We ran r²SCAN+rVV10 on Rb3Sm2AcTe6 (rubidium samarium actinium telluride) (space group C2/m, no. 12) and found that its hole eff. mass (a direction) is 0.47 mₑ, its hole effective mass along [010] is 0.48 mₑ and its m_h* (⊥ ab plane) is 2.5 mₑ.